Computed values

Q: What does PBE give for TiWO5 (space group Pmc21) (-1% biaxial strain in the (001) plane) (remark: doubtful)?
A: The hole conductivity effective mass (directional harmonic mean) is 3.762 m0.

Q: What does r2SCAN give for α-V2O5 (space group Pmmn) (-3.6% biaxial strain in the (001) plane, other dimensions held) (remark: doubtful)?
A: The hole conductivity effective mass (directional harmonic mean) is 2.052 m0.

Q: What does SCAN give for SnSi2O6 (space group C2) (remark: doubtful)?
A: The hole conductivity effective mass (directional harmonic mean) is 3.021 m0.

Task: estimate the PBE result for cubic BaTiO3 (remark: doubtful).
Answer: hole conductivity effective mass (directional harmonic mean) 1.157 m0

Q: What does PBEsol give for In2As3Al3N8 (space group Pm)?
A: The hole conductivity effective mass (directional harmonic mean) is 1.027 m0.

Task: estimate the PBEsol result for CSi3O8 (space group P3m1) (remark: doubtful).
Answer: hole conductivity effective mass (directional harmonic mean) 1.335 m0

Task: estimate the PBE result for rock-salt AgCl (space group Fm-3m).
Answer: hole conductivity effective mass (directional harmonic mean) 0.734 m0

Task: estimate the PBE result for GeSiO4 (space group P63) (at 9 GPa).
Answer: hole conductivity effective mass (directional harmonic mean) 1.986 m0